formula; symmetry; case; method; ΔEf(q = +4) with the Fermi energy at the VBM [eV]; ΔEf(q = +3) with the Fermi energy at the VBM [eV]; ΔEf(q = +2) with the Fermi energy at the VBM [eV]; ΔEf(q = +1) with the Fermi energy at the VBM [eV]
MoMg3N4; Pmn21; point defect Fe_Mg, 4b lattice site, (x, y, z) = (0.25, 0.33, 0.5), host decomposition phases as chemical reservoirs; r2SCAN with HSE06 band edges; -0.75; -1.18; -1.22; -0.84